Calculated properties

Q: What does ωB97M-V/SMD//B3LYP-D4 with no outer waters give for the [Al(C6H5O7)(H2O)3] species in an aqueous medium (octahedral, singlet, ligand bound by 1 alcohol O and 2 carboxyl O, protonated at carboxyl O; ligand, in any protonation state: citrate)?
A: The Wiberg bond order from Al to the ligand's alcohol O is 0.46, the smallest Al–O_carboxyl WBI is 0.41, the greatest Wiberg BO of any Al–O(carboxy) bond is 0.43, the minimum Al–water Wiberg bond order is 0.33 and the WBI_max(Al–OH₂) is 0.35.